DFT results

crystal & symmetry & system & method & remark & result \\
\hline
trigonal Y$_{3}$AgAl$_{3}$Ge$_{2}$ & P31m & V$_{Y}^{0}$, 27 atoms per supercell & LDA & - & density of electronic states g(E) within roughly 0.4 eV on either side of the Fermi level 0.431 states/eV per atom \\
monoclinic Hf$_{2}$TiVTe$_{8}$ & C2/m & - & r2SCAN+D3(BJ) & - & density of electronic states g(E) within roughly 0.4 eV on either side of the Fermi level 0.368 states/eV per atom; electron spin polarization in an energy window around E$_{F}$ 40.04 %; largest on-site spin moment 1.781 μ_B \\
tetragonal Ti$_{2}$Pd$_{9}$Ge & P4/mmm & Li$_{Pd}$ (site 3 of 4), on 1 of 36 sublattice sites & r²SCAN & - & density of electronic states g(E) within roughly 0.4 eV on either side of the Fermi level 0.356 states/eV per atom \\
monoclinic ordered ZrSe$_{0.75}$Te$_{1.25}$ & Pm & - & r2SCAN+D3(BJ) & - & density of electronic states g(E) within roughly 0.4 eV on either side of the Fermi level 0.215 states/eV per atom \\
Hf2Zr2Se5Te3 & P3m1 & - & rev-vdW-DF2 & - & density of electronic states g(E) within roughly 0.4 eV on either side of the Fermi level 0.270 states/eV per atom \\
tetragonal Mg$_{5}$Zn$_{4}$ & I4/mmm & In$_{Zn}$, on 1 of 12 sublattice sites & HSE06 & - & density of electronic states g(E) within roughly 0.4 eV on either side of the Fermi level 0.305 states/eV per atom \\
rhombohedral Sc$_{3}$N$_{2}$ & R-3m & C$_{N}$, on 1 of 14 sublattice sites & TM & - & density of electronic states g(E) within roughly 0.4 eV on either side of the Fermi level 0.566 states/eV per atom \\
Y2Rh3PdIn2 & P3m1 & neutral Pd-on-Rh antisite (next to 3 In, 1 Pd, 3 Rh and 4 Y), 32-atom cell & HSE06 & - & density of electronic states g(E) within roughly 0.4 eV on either side of the Fermi level 0.442 states/eV per atom \\
ZrIr2Ni & P4/mmm & - & MS-B86bl & - & density of electronic states g(E) within roughly 0.4 eV on either side of the Fermi level 0.751 states/eV per atom \\
γ-vanadium dihydride & Fm-3m & Sn$_{V}$, on 1 of 16 sublattice sites & TM & doubtful: the result may owe much to the strain of another method's geometry & density of electronic states g(E) within roughly 0.4 eV on either side of the Fermi level 0.552 states/eV per atom; electron spin polarization in an energy window around E$_{F}$ 11.28 %; net spin magnetic moment per cell 10.56 μ_B; largest on-site spin moment 1.178 μ_B \\
Ti3AlC & Cmcm & neutral Ti vacancy (15-fold site), 30-atom cell & HSE06 & - & density of electronic states g(E) within roughly 0.4 eV on either side of the Fermi level 0.500 states/eV per atom \\
triclinic ZrGeSSe$_{3}$ & P1 & - & r2SCAN+D3(BJ) & - & density of electronic states g(E) within roughly 0.4 eV on either side of the Fermi level 0.150 states/eV per atom \\